DFT results

## SrBi2O6 (space group P-31m), +3% uniaxial strain along [11-20], other dimensions held
GW (G0W0 from r2SCAN) results
strong-absorption onset (α = 10 μm⁻¹): 3.435 eV
589 nm reflectivity: 12.45 %
optical constant n at 589 nm: 2.090
extinction coefficient at 589 nm: 0.000
optical constant n at 193 nm: 1.988
extinction coefficient at 193 nm: 0.615

## cubic lanthanum copper antimonide (La3Cu3Sb4) (space group No. 220)
r2SCAN results
strong-absorption onset (α = 10 μm⁻¹): 1.270 eV
589 nm reflectivity: 49.75 %
optical constant n at 589 nm: 4.298
extinction coefficient at 589 nm: 2.479
optical constant n at 193 nm: 1.236
extinction coefficient at 193 nm: 2.310

## SrPbHf2O6 (space group Imm2), -0.75% biaxial strain in the (100) plane
PBEsol results
strong-absorption onset (α = 10 μm⁻¹): 3.873 eV
589 nm reflectivity: 17.94 %
optical constant n at 589 nm: 2.470
extinction coefficient at 589 nm: 0.000
optical constant n at 193 nm: 2.330
extinction coefficient at 193 nm: 1.894

## trigonal ordered Si0.5Sn0.5 (space group No. 156)
HSE06 results
remark: doubtful: the k-mesh, or the interpolation on it, may be too coarse
strong-absorption onset (α = 10 μm⁻¹): 2.254 eV
589 nm reflectivity: 40.27 %
optical constant n at 589 nm: 4.450
extinction coefficient at 589 nm: 0.319
optical constant n at 193 nm: 0.877
extinction coefficient at 193 nm: 2.649

## Bi2VAsO8 (space group I-4), on the lattice of Y2VAsO8
PBEsol results
strong-absorption onset (α = 10 μm⁻¹): 2.246 eV
589 nm reflectivity: 28.22 %
optical constant n at 589 nm: 3.258
extinction coefficient at 589 nm: 0.157
optical constant n at 193 nm: 2.558
extinction coefficient at 193 nm: 1.404

## FrNa2LiCu2P2 (space group C2/m), at 3 GPa
PBEsol results
strong-absorption onset (α = 10 μm⁻¹): 1.262 eV
589 nm reflectivity: 35.29 %
optical constant n at 589 nm: 3.474
extinction coefficient at 589 nm: 1.207
optical constant n at 193 nm: 1.262
extinction coefficient at 193 nm: 1.303

## Pb2Li2STeF2 (space group P4mm)
r2SCAN+rVV10 results
strong-absorption onset (α = 10 μm⁻¹): 3.033 eV
589 nm reflectivity: 23.66 %
optical constant n at 589 nm: 2.893
extinction coefficient at 589 nm: 0.051
optical constant n at 193 nm: 1.468
extinction coefficient at 193 nm: 1.883

## orthorhombic lutetium molybdenum nitride (LuMoN3) (space group No. 40)
BEEF-vdW results
strong-absorption onset (α = 10 μm⁻¹): 1.819 eV
589 nm reflectivity: 31.56 %
optical constant n at 589 nm: 3.396
extinction coefficient at 589 nm: 0.724
optical constant n at 193 nm: 2.117
extinction coefficient at 193 nm: 1.819

## orthorhombic barium gallium oxide (Ba2Ga2O5) (space group No. 46), on the lattice of Ba2In2O5
PBEsol results
strong-absorption onset (α = 10 μm⁻¹): 3.426 eV
589 nm reflectivity: 14.63 %
optical constant n at 589 nm: 2.178
extinction coefficient at 589 nm: 0.325
optical constant n at 193 nm: 2.098
extinction coefficient at 193 nm: 0.909

## monoclinic CaGe2O5, at 4 GPa
PBEsol results
strong-absorption onset (α = 10 μm⁻¹): 4.552 eV
589 nm reflectivity: 11.69 %
optical constant n at 589 nm: 2.039
extinction coefficient at 589 nm: 0.000
optical constant n at 193 nm: 2.354
extinction coefficient at 193 nm: 0.553

## tetragonal zinc tantalum oxide (ZnTa2O6) (space group No. 136), +0.5% biaxial strain in the (100) plane
PBEsol results
strong-absorption onset (α = 10 μm⁻¹): 3.449 eV
589 nm reflectivity: 19.58 %
optical constant n at 589 nm: 2.587
extinction coefficient at 589 nm: 0.000
optical constant n at 193 nm: 1.604
extinction coefficient at 193 nm: 1.271

## pyrite-type GeN2 (space group No. 205)
PBEsol results
strong-absorption onset (α = 10 μm⁻¹): 3.458 eV
589 nm reflectivity: 23.38 %
optical constant n at 589 nm: 2.872
extinction coefficient at 589 nm: 0.000
optical constant n at 193 nm: 2.380
extinction coefficient at 193 nm: 1.743

## trigonal CsFeO6I (space group No. 149), at 5 GPa
M08-SO results
strong-absorption onset (α = 10 μm⁻¹): 6.211 eV
589 nm reflectivity: 7.561 %
optical constant n at 589 nm: 1.758
extinction coefficient at 589 nm: 0.000
optical constant n at 193 nm: 1.952
extinction coefficient at 193 nm: 0.331

## rhombohedral mercury zinc sulfide (HgZn6S7) (space group No. 160)
r2SCAN results
strong-absorption onset (α = 10 μm⁻¹): 3.226 eV
589 nm reflectivity: 20.00 %
optical constant n at 589 nm: 2.614
extinction coefficient at 589 nm: 0.102
optical constant n at 193 nm: 3.074
extinction coefficient at 193 nm: 2.095

## tetragonal ordered SrHf0.5Ti0.5O3 (space group No. 123), at 2.5 GPa
r2SCAN results
strong-absorption onset (α = 10 μm⁻¹): 3.647 eV
589 nm reflectivity: 15.16 %
optical constant n at 589 nm: 2.275
extinction coefficient at 589 nm: 0.000
optical constant n at 193 nm: 2.127
extinction coefficient at 193 nm: 0.571

## ε-FeSi (space group No. 198), -4.5% biaxial strain in the (110) plane, other dimensions held
mBJ results
strong-absorption onset (α = 10 μm⁻¹): 0.966 eV
589 nm reflectivity: 48.94 %
optical constant n at 589 nm: 4.866
extinction coefficient at 589 nm: 1.926
optical constant n at 193 nm: 2.852
extinction coefficient at 193 nm: 2.088

## InGa2AlSb4 (space group C2)
r2SCAN results
strong-absorption onset (α = 10 μm⁻¹): 1.740 eV
589 nm reflectivity: 43.42 %
optical constant n at 589 nm: 4.392
extinction coefficient at 589 nm: 1.405
optical constant n at 193 nm: 0.767
extinction coefficient at 193 nm: 2.249

## monoclinic CaPbP2O8 (space group No. 15), on the lattice of CaGeP2O8
HSE06 results
strong-absorption onset (α = 10 μm⁻¹): 4.598 eV
589 nm reflectivity: 9.288 %
optical constant n at 589 nm: 1.877
extinction coefficient at 589 nm: 0.000
optical constant n at 193 nm: 1.794
extinction coefficient at 193 nm: 0.426

## rhombohedral PbSrPBr (space group No. 160)
SCAN results
strong-absorption onset (α = 10 μm⁻¹): 2.539 eV
589 nm reflectivity: 27.50 %
optical constant n at 589 nm: 3.200
extinction coefficient at 589 nm: 0.112
optical constant n at 193 nm: 0.885
extinction coefficient at 193 nm: 1.919

## Ti3Ni3GeSi2 (space group Imm2)
HSE06 results
strong-absorption onset (α = 10 μm⁻¹): 1.796 eV
589 nm reflectivity: 55.98 %
optical constant n at 589 nm: 5.770
extinction coefficient at 589 nm: 2.570
optical constant n at 193 nm: 1.795
extinction coefficient at 193 nm: 2.284

## tetragonal Au2GaAsSe4 (space group No. 82)
PBEsol results
strong-absorption onset (α = 10 μm⁻¹): 0.990 eV
589 nm reflectivity: 41.63 %
optical constant n at 589 nm: 2.864
extinction coefficient at 589 nm: 2.167
optical constant n at 193 nm: 1.798
extinction coefficient at 193 nm: 2.035

## tetragonal InTe (space group I4/mcm), +1.6% uniaxial strain along [001]
HSE06 results
strong-absorption onset (α = 10 μm⁻¹): 1.932 eV
589 nm reflectivity: 39.68 %
optical constant n at 589 nm: 4.322
extinction coefficient at 589 nm: 0.582
optical constant n at 193 nm: 1.106
extinction coefficient at 193 nm: 2.215

## tetragonal AgInSe2, +2.4% uniaxial strain along [001]
B1WC results
strong-absorption onset (α = 10 μm⁻¹): 2.180 eV
589 nm reflectivity: 24.77 %
optical constant n at 589 nm: 2.911
extinction coefficient at 589 nm: 0.427
optical constant n at 193 nm: 2.335
extinction coefficient at 193 nm: 1.509
measured: unstrained AgInSe2 (chalcopyrite, I-42d): refractive index 2.62 (at 10600 nm)

## orthorhombic BeHg3SeTe3 (space group No. 38)
HSE06 results
strong-absorption onset (α = 10 μm⁻¹): 2.072 eV
589 nm reflectivity: 32.16 %
optical constant n at 589 nm: 3.545
extinction coefficient at 589 nm: 0.494
optical constant n at 193 nm: 1.992
extinction coefficient at 193 nm: 1.861